First-principles data

* NaHSe (P21/m): LDA mean atomic volume 17.6 Å³/atom
* Y3Sb2Se (Immm): SG4 density of states within about 0.2 eV of the Fermi energy 0.294 states/eV per atom
* La6InPb2 (P-62m): GGA-PBEsol E_form -0.45 eV per atom
* SiCl4 (I-43m), under 1.5 GPa pressure: SevenNet-l3i5+D3(BJ) (machine-learned potential) mean atomic volume 28.2 Å³/atom
* Bi2CuAgO4 (P-6m2): HSE06 mean atomic volume 17.8 Å³/atom
* VSiP (P4/nmm): LDA theoretical band-gap energy 0.00 eV
* Ca2MnS3 (C2/m), under 6 GPa pressure: GGA-PBEsol (remark: doubtful) orientationally averaged effective hole mass (harmonic average) 0.905 m_e
* In7P2As3Sb2 (R3m), +0.5% uniaxial strain along [0001]: r²SCAN strain averaged over the two transverse directions -0.112 %
* Ti4Co2CuIn4 (P2/m): PBEsol+DMFT highest long-lived on-site d-electron moment in the paramagnetic (PM) phase 0.203 Bohr magnetons, largest instantaneous d-electron local moment 1.653 Bohr magnetons, quasiparticle mass renormalization 1.230
* HfZrMo4O16 (C2): r2SCANh theoretical lowest direct band-gap energy E_dir 4.170 eV, median photon energy of the optical transitions 8.008 eV
* ScTaN2O (Fmmm): mBEEF CBM effective mass 0.81 m_e
* TaSiP (P4/nmm): SevenNet-l3i5 (machine-learned potential) polycrystalline shear modulus in the Voigt-Reuss-Hill approximation 81.18 GPa, modulus of elasticity (Hill average) 216.0 GPa, C11 245.2 GPa, C12 161.4 GPa, C13 189.1 GPa, C33 434.8 GPa
* Rb2NaP (P63/mmc): B1WC theoretical band-gap energy 1.08 eV
* FeCo5Li2 (I4/mmm), uniaxial strain ∥ [100]: -1.6%: r²SCAN theoretical band-gap energy 0.00 eV
* Ni4Ag5Cu (P4/mmm): r²SCAN total magnetic moment per atom 0.16 μ_B/atom
* alpha-Na2UO4: r2SCAN+D4 orientationally averaged effective hole mass (harmonic average) 3.318 m_e